- 2H-MoSe2 (space group P63/mmc), Sb on Mo's site: DD-RSH-CAM minimum Sb–Se interatomic distance in charge state -2 2.66 Å, off-center displacement of Sb (charge state -2) 0.05 Å